Task: estimate the phonons alone in PBEsol, at 300 K result for C14 Co₃Nb₂Si.
Answer: electron mean free path at 300 K 1.3 nm

Q: What does the Boltzmann equation for a metal (on r2SCAN's electron-phonon coupling, with PBEsol's spin-orbit correction) give for Au₅Pd₄ (I4/mmm, No. 139)?
A: The electron mean free path at 300 K is 43.5 nm, the electron-phonon resistivity ρ_e-ph at T = 300 K is 2.70 uOhm cm, the line resistivity at 8 nm linewidth and 300 K (square cross-section, r2SCAN with any spin-orbit coupling correction) is 10.4 uOhm cm, the electron Drude lifetime τ_D at T = 300 K from r2SCAN, with spin–orbit correction if any is 50.6 fs, the resistivity anisotropy ρ_max/ρ_min (r2SCAN, with any spin-orbit correction) is 1.10 and the electrical resistivity due to phonon scattering at 300 K in the direction of highest conductivity (r²SCAN plus any spin-orbit coupling correction) is 2.54 uOhm cm.

Task: estimate the phonons alone in PBEsol, at 300 K result for C15 Ni₂La (Fd-3m, No. 227).
Answer: electron mean free path at 300 K 5.3 nm

Task: estimate the phonons alone in PBEsol, at 300 K result for Sc₂YO₄ (Cmcm, No. 63).
Answer: electron mean free path at 300 K 6.6 nm

Q: What does phonons alone in PBEsol, at 300 K give for Pd8In2As (P4/mmm)?
A: The electron mean free path at 300 K is 19.7 nm.

Task: estimate the the Boltzmann equation for a metal (on r2SCAN's electron-phonon coupling, with PBEsol's spin-orbit correction) result for Mo₈Ta (I4/mmm, No. 139).
Answer: electron mean free path at 300 K 14.2 nm, electron-phonon resistivity ρ_e-ph at T = 300 K 6.59 uOhm cm, line resistivity at 8 nm linewidth and 300 K (square cross-section, r2SCAN with any spin-orbit coupling correction) 14.4 uOhm cm, electron Drude lifetime τ_D at T = 300 K from r2SCAN, with spin–orbit correction if any 15.1 fs, resistivity anisotropy ρ_max/ρ_min (r2SCAN, with any spin-orbit correction) 1.17 and electrical resistivity due to phonon scattering at 300 K in the direction of highest conductivity (r²SCAN plus any spin-orbit coupling correction) 5.97 uOhm cm

Q: What does phonons alone in r2SCAN, at 300 K give for AlNi₂Ge₃ (C222₁, No. 20)?
A: The electron mean free path at 300 K is 17.0 nm and the electron-phonon resistivity ρ_e-ph at T = 300 K is 13.28 uOhm cm.

Task: estimate the phonons alone in PBEsol, at 300 K result for Pt₃NdB (P4mm, No. 99).
Answer: electron mean free path at 300 K 34.3 nm

Q: What does phonons alone in PBEsol, at 300 K give for RhZr₄Si (I422, No. 97)?
A: The electron mean free path at 300 K is 2.5 nm.

Q: What does phonons alone in r2SCAN, at 300 K give for Al₆Ag₄Ba (P-6m2, No. 187)?
A: The electron mean free path at 300 K is 11.5 nm and the phonon contribution to the electrical resistivity at 300 K at the r2SCAN level, with any spin-orbit coupling (SOC) correction included is 19.66 uOhm cm.

Q: What does phonons alone in PBEsol, at 300 K give for Ti2InN (P63/mmc)?
A: The electron mean free path at 300 K is 7.8 nm.

Task: estimate the phonons alone in PBEsol, at 300 K result for Pt₂MoSi₃ (Pmc2₁, No. 26).
Answer: electron mean free path at 300 K 12.5 nm